DFT results

- SiH3(NiPr2) + clean bixbyite In2O3(111) system, coverage 0.56 per nm², reacted: its Si on 1 O, rearranged, and in the adsorbate 1 Si-H bond opened and 1 N-H bond formed, and in the surface 1 In-O bond opened: r2SCAN+rVV10 (remark: not checked against measurements; electrons probably enter the slab's conduction band, so it's sensitive to the cell and method; other products may be lower) reactive adsorption energy from the gas (negative if exothermic) -3.13 eV
- AlEt3 adsorbed on Ge(100)-(2×1), with one OH and one H on each dimer, and every OH on the same side of the row, coverage 0.78 per nm², reacted: split into AlC4H11O (with OH from the surface, on O) and C2H5 (on Ge), 1 Al-C bond opened: r2SCAN+rVV10 (remark: not checked against measurements; counts from the monomer, though the vapour can be largely dimers; other products may be lower) reactive adsorption energy from the gas (negative if exothermic) -2.89 eV